{"compound": "FeCo₄Ge", "system": "(100) surface slab, roughly 15 angstroms thick, using the ordered phase's crystallographic axes, outermost cobalt atoms replaced by iridium", "method": "DFT (PBEsol)", "work function [eV]": 5.20}
{"compound": "SiSbS3", "space_group": "R-3", "method": "r2SCAN+D3(BJ)", "median photon energy of the optical transitions [eV]": 4.151}
{"compound": "(110)-oriented MgAu₂Sn surface", "space_group": "Fm3̄m, cubic", "system": "film 7.1 angstroms in thickness", "method": "r2SCAN+SOC", "calculated band-gap energy [eV]": 0.00}
{"compound": "(100)-oriented Pt₄Cu₃Al surface", "space_group": "C2/m, monoclinic", "system": "film 7.9 angstroms in thickness", "method": "r2SCAN meta-GGA", "surface energy per unit area [J/m2]": 2.00}